DFT results

Formula, Space group, System, Method, Calculated band gap [eV]
Ca2N2S, C2/c, +1.6% uniaxial strain along [010], DFT-LDA, 0.00